First-principles data

Crystal, Symmetry, Case, Method, Remark, Surface energy γ [J/m^2], expt.
(11-20)-oriented Pb2STe surface, No. 156, 8.6 Å slab, MACE-MPA-0 (machine-learned potential), -, 0.21, -
IrRhAl2, P4/mmm, "(110) surface, 8.4 Å film", r2SCAN+rVV10, doubtful: it includes the strain energy of another functional's geometry, 2.37, -
(111)-oriented NaTl-type LiCd surface, No. 227, 15.3 Å slab, BLYP, doubtful: it includes the strain energy of another functional's geometry, 0.70, -
InPb, C2/m, "(010) surface, 10.3 Å film", SevenNet-0 (machine-learned potential), -, 0.22, -
ZnSiN2, P3m1, "(11-20) surface, 13.8 Å film", PBEsol+U, doubtful: it includes the strain energy of another functional's geometry, 1.30, -
HfZr5Au2Ag, Fmm2, "(100) surface, 6.9 Å film", LDA, doubtful: it includes the strain energy of another functional's geometry, 2.12, -
(100)-oriented HfSnO4 surface, No. 11, 11.3 Å slab, GGA-PBEsol, doubtful: it includes the strain energy of another functional's geometry, 1.83, -
(010)-oriented Ti3CN2 surface, No. 71, 8.5 Å slab, LDA, doubtful: it includes the strain energy of another functional's geometry, 1.76, -
rutile HfO2, P42/mnm, "(110) surface, 13.8 Å film", r2SCAN+rVV10, -, 1.37, -
SnSeS, Imma, "(110) surface, 8.0 Å film", GGA-PBE, doubtful: it includes the strain energy of another functional's geometry, 0.23, -
(11-20)-oriented MgZnO2 surface, No. 166, 9.1 Å slab, PW91, doubtful: it includes the strain energy of another functional's geometry, 1.68, -
(11-20)-oriented SnGeTe2 surface, No. 12, 8.6 Å slab, PET-OMAD-S (machine-learned potential), -, 0.30, -
(001)-oriented Pt2Ni3 surface, No. 12, 4.1 Å slab, PET-OMat-S (machine-learned potential), -, 2.15, -
transjordanite (dinickel phosphide), -, "(10-10) face, 15.1 Å slab", GGA-PBEsol, -, 1.46, -
(11-20)-oriented GaVC2 surface, No. 160, 9.9 Å slab, LDA, doubtful: it includes the strain energy of another functional's geometry, 2.17, -
(110)-oriented Pb2SSe surface, No. 99, 12.3 Å slab, LDA, doubtful: it includes the strain energy of another functional's geometry, 0.38, -
TaNbP2, Cm, "(010) surface, 6.7 Å film", SevenNet-l3i5 (machine-learned potential), -, 2.28, -
WMo, Cmmm, "(010) surface, 4.5 Å film", EAM (force field), -, 2.36, -
(001)-oriented Ba2HfO4 surface, No. 139, 13.5 Å slab, SevenNet-l3i5 (machine-learned potential), -, 0.47, -
(100)-oriented Cu2NI surface, No. 5, 4.7 Å slab, PBE+D4, -, 0.58, -
(110)-oriented β-cobalt monoaluminide surface, -, 6.0 Å slab, PET-MAD-S 1.6 (machine-learned potential), -, 2.45, -
4H-Ag, P63/mmc, "(0001) surface, 4.8 Å film", PW91, doubtful: it includes the strain energy of another functional's geometry, 0.74, Ag (Fm-3m): mean surface energy 1.12 J/m² (polycrystal)
(010)-oriented NbVO5 surface, No. 8, 3.7 Å slab, PET-MAD-S 1.6 (machine-learned potential), -, 0.57, -
(010)-oriented TiNbSi4 surface, No. 38, 5.3 Å slab, GGA-PBE, doubtful: it includes the strain energy of another functional's geometry, 1.96, -